r2SCAN+rVV10 run on BaSb2F12 (barium hexafluoroantimonate) (No. 2) finished: me* at 34° from the ab-plane normal = 0.78 m₀, electron effective mass me* at 34° from a = 0.81 m₀, effective mass of electrons at an angle of 45° to the crystallographic c axis = 0.84 m₀